First-principles data

Formula  Space group  System  Functional  Remark  Result
product complex of the gas-phase ligand exchange Cu(acac)2 + Al(CH3)3 → Cu(acac)(CH3) + Al(acac)(CH3)2  -  doublet; acac: acetylacetonate  ωB97X-D3(BJ)  -  Al-O bond distance (bond that forms during the reaction) 1.90 Å; MBO(Al–O) for the bond formed during the reaction 1.04
monoclinic HfO$_{2}$  P2$_{1}$/c  H–vacancy defect pair (H$_{\mathrm{i}}$–V$_{\mathrm{Hf}}$), total spin moment of 1 μB in the 0 charge state and 0 μB in the -1 charge state  HISS  the host also self-traps holes; from an extrapolated curve; such barriers missed their lab check, and real ones can be far lower  classical barrier to hole trapping by the defect in charge state -1, from configuration-coordinate curves 0.06 eV
stepped Si(001)-(2×1) with rebonded SB steps, H-terminated except at the reaction site  -  reaction GeH3Cl(g) → GeH3* + Cl* (dissociative adsorption) at two neighbouring rebonded atoms at a step's foot (bare Si and bare Si), 4.73 nm² supercell  transition-state theory on rev-vdW-DF2//r2SCAN+rVV10  r2SCAN+rVV10 missed its lab check on barriers; a lower path may exist  log10 of the reaction rate per free site in s⁻¹ from the gas at 1 Torr and 800 °C 4.2; log10 of the reaction rate per free site in s⁻¹ from the gas at 1 Torr and 1000 °C 4.0; log10 of the rate coefficient in s⁻¹ for crossing the barrier out of the adsorbed state at 400 °C 11.5; log10 of the rate coefficient in s⁻¹ for crossing the barrier out of the adsorbed state at 600 °C 11.7; log10 of the rate coefficient in s⁻¹ for crossing the barrier out of the adsorbed state at 800 °C 11.9; log10 of the rate coefficient in s⁻¹ for crossing the barrier out of the adsorbed state at 1000 °C 11.9
Ga$_{2}$O$_{3}$ in the amorphous state  -  O atom (bonded to 3 Ga; 3.23 Å from the defect) at interstitial H (charge -1; as H on metal; nearest metals Ga at 1.6 Å, Ga at 1.9 Å, Ga at 2.9 Å, Ga at 3.0 Å and Ga at 3.4 Å)  LAK on r2SCAN geometries  such values missed their lab check; a learned potential made the glass; usually not the lowest form at this charge; includes a lasting rearrangement of the glass  ¹⁷O NMR quadrupolar coupling parameter C_Q 3.99 MHz
antipolar o-HfO$_{2}$ (Pbca) with 3.12% of cation sites occupied by Sr and 3.12% by Mo  -  cell and ions relaxed to zero stress, single Hf$_{30}$SrMoO$_{64}$ SQS cell  HSE06 on r2SCAN+rVV10 geometries  not checked against measurements  energy relative to the polar o-phase (Pca2_1) -12.6 meV per formula unit
GaSb (F-43m) with In replacing 3.12% of the Ga atoms (5.5×10²⁰ cm⁻³)  -  periodically repeated neutral impurity, at the pure host's r2SCAN+rVV10 lattice constants, SOC not included  r2SCAN  not checked against measurements  cell volume times rms matrix element of the dopant potential between conduction states separated by 0.89 Å⁻¹ and lying 0.14 eV from the band edge 51 eV Å³
a-SiO$_{2}$ with 2.1 OSiMe3/nm² and 2.1 OH/nm²  -  O atom (in C5H10O2; bonded to H and C; donating an H bond to O) of reacted tBuCOOH (turned into C6H13O2 (with CH3 from the slab, on Si)), adsorbate coverage of 0.69 per nm²  r2SCAN ΔSCF on r2SCAN+rVV10 geometries  not checked against measurements; one small patch, and a learned potential made the glass; the surface is metastable, as it has a lower form; other products may be lower  core-level O 1s binding-energy shift (relative to O bonded to H and C in gaseous tBuCOOH) -2.72 eV; initial-state part of the O 1s shift (relative to O bonded to H and C in gaseous tBuCOOH) -1.63 eV; final-state (screening) part of the O 1s shift (relative to O bonded to H and C in gaseous tBuCOOH) -1.09 eV
orthorhombic Sb$_{2}$Se$_{3}$  Pnma  Pd interstitial (Pd$_{\mathrm{i}}$)  HSE06  a lower state may be missing; a charge may not be stable; a further charge may be stable; this method missed its lab check  upper limit of the stable charge-state range 4 e
4H-CSi  -  H–Sc defect pair (H$_{\mathrm{i}}$–Sc$_{\mathrm{Si}}$), lowest-energy configuration for each charge state  HSE06  not checked against measurements  (0/-2) charge transition level above the VBM at -1.5% hydrostatic volume change 2.643 eV; (0/-2) charge transition level above the VBM at +1.5% hydrostatic volume change 2.605 eV; CTL (0/-2) referenced to the valence band edge, -2% in-plane biaxial strain on (001) 2.576 eV; CTL (0/-2) referenced to the valence band edge, +2% in-plane biaxial strain on (001) 2.486 eV; (0/-2) charge transition level above the VBM at -1% strain under uniaxial stress along [100], most favorable defect orientation 2.565 eV; (0/-2) charge transition level above the VBM at +1% strain under uniaxial stress along [100], most favorable defect orientation 2.585 eV
amorphous 3:2:1 indium-gallium-zinc oxide  -  In atom (bonded to 5 O and 1 H; to 5 O without the defect; 1.85 Å from the defect) at interstitial H (charge -1; as H on metal; nearest metals Zn at 1.8 Å, In at 1.8 Å, In at 2.7 Å, Zn at 3.3 Å and Zn at 3.3 Å)  HSE06 on r2SCAN geometries  such values missed their lab check, which had only other elements; a learned potential made the glass; usually not the lowest form at this charge  C_Q(¹¹⁵In) -307 MHz
cubic O$_{3}$Y$_{2}$  Ia-3  Y-site Fe (FeY), charge +1, spin 2, on the Y site with 6 O at a mean 2.28 Å, about Ci symmetry, nucleus: O with 1 Fe at 1.94 Å and 3 Y at 2.39 to 2.42 Å, 1.94 Å from the atom with the most spin, mean of 2 alike  HSE06  -  isotropic hyperfine interaction with the oxygen-17 nucleus -4.55 MHz; ¹⁷O anisotropic hfi parameter (A∥ − a)/2 3.76 MHz; nuclear quadrupole coupling constant of ¹⁷O -5.75 MHz; nuclear quadrupole coupling asymmetry η 0.30; local spin population from Voronoi analysis -0.002 electrons; s-orbital spin population in the atom's PAW sphere 0.002 electrons
gaseous Sn(allyl)Cl3  -  name: (allyl)trichlorotin  G0W0@ωB97X-D3(BJ)//ωB97X-D3(BJ)  -  E$_{B}$ of occupied level 1 (numbered from the HOMO, degenerate levels grouped) 9.9 eV